Calculated properties

diffusion of the pair of substitutional W and a vacancy on Ta sites along the (11-21) twin boundary in WC-type TaN
functional: r2SCAN
remark: not checked against measurements; not relaxed in its magnetic state
segregation energy from the same defect in bulk TaN (negative if bound): -1.10 eV